First-principles data

When BaSi4O9 in C2 is calculated with BLYP, the electron effective mass m* is 0.71 m_e.

When PdS2Br6 in P-1 is calculated with TASK (remark: doubtful), the electron effective mass m* is 0.91 m_e.

When Cd8Mg2SeSTe8 in P1 (at 3 GPa) is calculated with r²SCAN, the electron effective mass m* is 0.13 m_e.

When the yttrium scandium oxide YSc3O6 in R-3 is calculated with r²SCAN, the electron effective mass m* is 1.39 m_e.